Simulation summary

At the r²SCAN level, AuBi2 (Pa-3) shows a density of 12.04 g/cm³, an energy above competing phases of 3 meV/atom, a cohesive energy of 2.67 eV/atom and a states at Fermi level of 0.49 per eV per atom.
According to r2SCAN+rVV10, CuNbTe2 (P2_1/m) has a net magnetic moment of 0.0 μB per atom.
At the r²SCAN level, the (10-2) surface of Mn6AlSi (C2/m) shows a work function of 4.3 eV.
At the r2SCAN, against HSE06's band edges level, Mn at the Ga position (MnGa) in gallium niobate (C2/m) shows a defect's donor level, below the conduction-band bottom of 2.22 eV and a defect's acceptor level, above the valence-band top of 3.74 eV.
At the r²SCAN level, AlZr31N32 (Pm-3m) shows a bulk modulus of 263 GPa.
At the r2SCAN+rVV10 level, 3R-silver gallium oxide shows a formation energy of -1.5 eV per atom.
At the HSE level, Sr4RuO6 (R-3c) shows a calculated band gap of 1.9 eV.
At the GGA-PBEsol level, Li2SnSiS4 (I-42m) shows a mean surface energy of the equilibrium shape of 0.327 J/m², a share of the equilibrium shape on its main form of face of 83 %, a flatness of the equilibrium shape of 1.05, an elongation of the equilibrium shape of 1, a sphericity of the equilibrium shape of 0.90 and a formation energy of a 5 nm particle of -0.868 eV per atom.
At the r2SCAN+rVV10 level, a (101) slab of AlSbI6 (P2_1/m) (remark: perhaps lowered by a distortion) shows a surface energy of 0.1 J/m².
According to RPBE, the (100) surface of TlAs (C2/m) has a surface energy of 0.0 J/m².
According to HSE, Zn3Mo2O9 (P2_1/m) has a calculated band gap of 4.8 eV.
According to r²SCAN, an interstitial S atom (S_{i}) in Pd2Te (Pnma) has a volume that one added S atom takes up of 27.2 Å³ and a change of the cell's net moment with one S atom added of 0.00 μB.
In the lab, Ni2Si (Pnma) shows a bulk modulus of 147 GPa (orthorhombic Pbnm, x-ray diffraction). According to r²SCAN, orthorhombic dinickel silicide has a bulk modulus of 215 GPa.
At the HSE level, trirutile zinc antimonate shows a formation energy of -1.4 eV per atom.
At the r²SCAN level, an interstitial He atom (He_{i}) in Ni3Si4 (R-3m) shows a binding energy of one added He atom of -2.19 eV, a volume that one added He atom takes up of 4.0 Å³ and a change of the cell's net moment with one He atom added of 0.00 μB.
According to the study of a defect (r2SCAN+rVV10, against HSE06's band edges), Li on Zn's site in Cd2Zn2TeSe3 (C2) has a defect's formation energy in mid-gap, under the growth that favours it of 0.29 eV and a defect's formation energy in mid-gap on its cheapest site, under the growth that favours it of 0.29 eV.